First-principles data

Compound, Space group, Case, Method, Remark, Result, measured
cubic perovskite BiFeO3, -, -, PBE, -, magnetization M 0.58 μB/atom, "BiFeO3 (perovskite): saturation moment per atom 0.01 μB (in a saturating field, 5 K, weak ferromagnetism of canted antiferromagnet, epitaxial film, SQUID magnetometry)"
Ba3Zr3In2C2, P-4m2, -, MACE-MPA-0 (machine-learned potential), -, atomic volume 26.8 Å3/atom, -
rutile MgF2, P42/mnm, uniaxially strained by -1.5% along [100], GW (G0W0@PBE), -, theoretical minimum direct band gap 11.41 eV, unstrained MgF2 (P42/mnm): band gap 12.0 eV
In3GaO6, R3, -, PBE+U, doubtful, mh* (harmonic average over directions) 1.666 m_e, -
MgAl2TiO6, P4/mmm, -, MACE-MPA-0 (machine-learned potential), -, bulk modulus B0 192 GPa, -
Nb2WMo3, Cmm2, -2% (001) biaxial strain, PBE, -, distance from tungsten to the furthest atom in its first coordination sphere 3.246 angstrom; strain component in the direction normal to (001) 2.035 %, -
Ru2Co2PdNi3, Pmm2, -, PET-OMat-S (machine-learned potential), -, atomic volume 12.3 Å3/atom, -
BaCaCr2O6, P4/mmm, -1% biaxial strain in the (001) plane, PBE, not the ground state, D(E) averaged from about 0.2 eV below to about 0.2 eV above EF 0.693 states/eV per atom; spin polarization near EF 96.45 %, -
TaWN2, P-3m1, -, PBEsol, -, D(E) averaged from about 0.2 eV below to about 0.2 eV above EF 0.411 states/eV per atom; Fermi-surface average of vF 5.995 10⁵ m/s, -
CsO3Cl, P21/m, -, LDA, doubtful, effective mass of electrons 2.14 m_e, -
YScO3, Pm-3m, -, r2SCAN, -, D_calc 4.738 g/cm^3; ⟨dNN⟩ 2.163 angstrom; lattice constant a 3.995 angstrom; minimum nearest-neighbour distance for Sc 1.997 angstrom, "YScO3 (perovskite, Pnma): density 4.931 g/cm³ (from unit-cell volume)"
AgGaO2, R3m, -, rev-vdW-DF2, doubtful, D(E) averaged from about 0.2 eV below to about 0.2 eV above EF 0.192 states/eV per atom, -